[the study of doping limits (r²SCAN, against HSE06's band edges)] GeTa2O6 in Pnma: n-type doping limit (E_CBM − E_F) = 1.44 eV
[HSE06 hybrid DFT] dolomite-type SrSn(BO3)2 in R-3: calculated E_g^dir = 6.29 eV, calculated SOC-corrected band gap = 5.77 eV
[r2SCAN meta-GGA] Ce₂Te₃ (cerium(III) telluride) in No. 62, (100)-oriented surface (remark: on (100), next to Ce and Te): energy barrier for H₂ dissociation from the molecularly adsorbed state (r²SCAN) = 1.03 eV, ΔE‡_diss from H₂(g) (r²SCAN) = 0.919 eV, r²SCAN co-adsorption energy of adjacent H₂ fragments = 0.68 eV, r2SCAN transition-state energy for H₂ dissociation = 0.92 eV
[r2SCAN meta-GGA] ordered Ta₀.₄Nb₀.₆ in No. 69, P interstitial defect: volume occupied by a single inserted P atom = 21.2 Å³, change in total magnetic moment of the cell on adding one P atom = 0.00 Bohr magnetons
[the study of a defect (r²SCAN+rVV10, against HSE06's band edges)] ordered Mg₀.₂Hg₀.₈S in No. 119, Co interstitial defect: interstitial formation energy at mid-gap (elemental reference) = -0.02 eV
[r²SCAN+rVV10] CuHg₂BS₄ in No. 121: modulus of elasticity in shear = 18 GPa, Young's modulus = 50 GPa
[HSE06+D3] Cu2SBr in I-42d: V/N = 19.6 Å³/atom
[r2SCAN meta-GGA] TaSiAs in No. 129, (100)-oriented surface (remark: on (100), with the saddle 0.42 eV below the gas): ΔE‡_diss from H₂(g) (r²SCAN) = 0 eV
[the study of a defect (r²SCAN, against HSE06's band edges)] ZnMoO₄ (zinc molybdate) in No. 2, Ag interstitial defect: E_form (mid-gap Fermi level, growth conditions favoring the defect) = 0.38 eV, interstitial formation energy at mid-gap (elemental reference) = 0.38 eV
[QSGW] PbSnS₂ in No. 26: E_g^dir (QSGW) = 1.89 eV
[r²SCAN, against HSE06's band edges] BaSr3O4 in Pm-3m, K on Sr's site: acceptor level position above E_v = 0.52 eV, depth of the defect's deepest level from the nearer band edge = 0.52 eV
[r2SCAN meta-GGA] MgBe₇Cd₈Sn₁₆P₃₂ in No. 81, (110)-oriented surface: specific surface energy = 0.80 J/m^2